Computed values

In5GaAs4Sb2 (space group Pmm2), neutral In vacancy (site 1 of 5), 24-atom cell, from the pure elements
functional: r²SCAN
E_f: 3.87 eV

TiPt4S10 (space group P-3m1), neutral Pt vacancy (site 1 of 2), 45-atom cell
functional: r2SCAN+D3(BJ)
average nearest-neighbor outward relaxation at the defect site: 0.129 angstrom
displacement d_max of the most displaced host atom: 0.278 angstrom

HfSe2I2 (space group P-1)
functional: LDA
remark: doubtful: it includes the strain energy of another functional's geometry
formation enthalpy: -1.06 eV atom⁻¹

FePdNi (space group P-6m2)
functional: GGA-PBEsol
calculated energy band gap: 0.00 eV

NaFeO6I (space group P312)
functional: r2SCAN+rVV10
remark: doubtful
electron effective mass: 3.84 m_0

Ag3PTe4 (space group Pmn21)
functional: PBEsol+D3
remark: doubtful: it includes the strain energy of another functional's geometry
formation enthalpy: 0.28 eV atom⁻¹

Sn3TeSeS4, freestanding sheet
functional: LDA
alloy formation energy referenced to the corresponding Sn3Se2S4 and Sn3Te2S4 sheets: 3.788 meV per atom

Sn3AsTe2 (space group P-1), P_Te, 1 in 12
functional: LDA
remark: doubtful: it includes the strain energy of another functional's geometry
energy of substitution: 0.81 eV